Simulation summary

(11-20)-oriented SnGe3C2 surface (No. 156), 3.6 Å film by r2SCAN+D3(BJ)+SOC -> E_vac − E_CBM 4.53 eV
(010)-oriented Ta2Ni5 surface (No. 72), 10.9 Å film by DFT (LDA) -> work function 4.71 eV
FePt2Ni9 (No. 123), Ag dopant on a Pt site, 1 in 8 by BEEF-vdW (remark: doubtful: it includes the strain energy of another functional's geometry) -> substitution energy 1.05 eV
Mg2Cd3Te5 (Imm2), (100) surface, 9.2 Å film by WC (remark: doubtful: it includes the strain energy of another functional's geometry) -> surface energy 0.34 J/m^2
HfTa5C6 (C2/m), Ti substituting for Ta (site 3 of 3), 1 in 15 by DFT-PBEsol -> electronic DOS in a window of about ±0.4 eV centered on the Fermi energy 0.280 states/eV per atom
HfVSn2O8 (No. 71) by vdW-DF2 -> net magnetic moment μ 0.08 μB/atom
CuZnAs (No. 36), S dopant on an As site, 1 in 8 by DFT-HSE06 -> electronic DOS in a window of about ±0.4 eV centered on the Fermi energy 0.129 states/eV per atom
(001)-oriented NbGe surface (No. 198), 15.3 Å film by HISS -> electronic DOS in a window of about ±0.2 eV centered on the Fermi energy 0.313 states/eV per atom
RuO2 (P42/mnm), Ge substituting for Ru, 1 in 8 by DFT-r2SCAN -> lattice parameter a 4.470 angstrom, length of lattice vector c 3.088 angstrom, average bond length at the dopant site (6 nearest neighbors) 1.914 angstrom, volume change per atom -1.054 %
Hf2Ni2BiSb (C2/m) by PET-OMat-S (machine-learned potential) (remark: doubtful: it includes the strain energy of another functional's geometry) -> ΔE_mix vs. Pmma HfNiBi and Pmma HfNiSb -3.247 meV/atom
La2PdCu3As4 (No. 115) by DFT-r2SCAN -> electronic DOS in a window of about ±0.4 eV centered on the Fermi energy 0.307 states/eV per atom
RhSbSe4, P substituting for Se (next to 1 Rh and 2 Sb) in a sheet, 1 in 24 by DFT-PBEsol (remark: doubtful) -> total magnetic moment per cell 0.500 μB, largest local magnetic moment (spin contribution) 0.098 μB
(001)-oriented BaZnCl4 surface (No. 60), 10.2 Å film by vdW-DF2 (remark: doubtful: it includes the strain energy of another functional's geometry) -> surface energy 0.28 J/m^2
MgLaCuP2 (No. 156) by DFT-PBEsol -> formation energy -0.92 eV/atom
(001)-oriented CoGeTe surface (No. 61), 11.0 Å film by HISS+SOC -> E_vac − E_VBM 5.54 eV
(100)-oriented CeCu2Si2 surface (No. 139), 8.1 Å film by DFT-HSE06 -> work function 3.88 eV
double perovskite Sr2AlTaO6 (No. 225), Rb dopant on a Sr site, 1 in 8 by DFT-HSE06 -> calculated largest E_g near the Fermi energy 5.146 eV, calculated electronic gap between occupied and empty levels 0.000 eV
La2GeMoO8 (No. 82), neutral missing Ge atom, 48-atom cell by AM05 -> calculated electronic gap between occupied and empty levels 0.369 eV
(100)-oriented Ru2Rh3Pt4 surface (No. 12), 10.9 Å film by optB88-vdW (remark: doubtful: it includes the strain energy of another functional's geometry) -> surface energy 2.96 J/m^2
CaLa2SnN (No. 123), neutral missing La atom, 30-atom cell by DFT-PBEsol -> electronic DOS in a window of about ±0.4 eV centered on the Fermi energy 0.373 states/eV per atom
Pd2ZnIn (No. 225), neutral missing Pd atom, 32-atom cell by MS-PBEl -> electronic DOS in a window of about ±0.4 eV centered on the Fermi energy 0.326 states/eV per atom
W4MoS6Te4 (No. 8), 2D form, 2 layers by MS0 -> calculated band gap 0.92 eV
TaNb2WC3 (No. 160), neutral antisite W on the Ta sublattice, 28-atom cell by AM05 -> electronic DOS in a window of about ±0.4 eV centered on the Fermi energy 0.439 states/eV per atom
(0001)-oriented Ti3W4 surface (No. 166), 19.0 Å film by DFT-r2SCAN -> mean nearest-neighbour distance 2.658 angstrom, extent of the slab's atomic coordinates along the surface normal 17.68 angstrom, shortest interatomic contact 2.453 angstrom
IrSn (No. 164), Lu dopant on a Sn site, 1 in 18 by optB88-vdW -> electronic DOS in a window of about ±0.4 eV centered on the Fermi energy 0.444 states/eV per atom
(11-20)-oriented Co3PdNi surface (No. 160), 6.4 Å film by DFT-r2SCAN -> electronic DOS in a window of about ±0.2 eV centered on the Fermi energy 0.840 states/eV per atom, spin polarisation in the vicinity of the Fermi level -62.90 %, largest local magnetic moment (spin contribution) 2.087 μB
(101)-oriented Zr2Co2Sn surface (No. 127), 11.9 Å film by DFT-r2SCAN -> surface energy 1.83 J/m^2
Sn3Si5 (No. 121), Bi dopant on a Sn site (site 2 of 2), 1 in 15 by r2SCAN+SOC (remark: doubtful) -> substitution energy 1.27 eV
(001)-oriented NiGe surface (No. 129), 4.8 Å film by DFT-PBEsol -> surface energy 1.15 J/m^2
(11-20)-oriented KHBr2 surface (No. 194), 12.8 Å film by HSEsol -> E_vac − E_CBM 1.61 eV
Co2NiPt3Cu8 (C2) by DFT-PBEsol -> net magnetic moment μ 0.30 μB/atom
Cs2ZrCl4Br2 (C2/m), (110) surface, 12.7 Å film by HSEsol -> E_vac − E_CBM 2.39 eV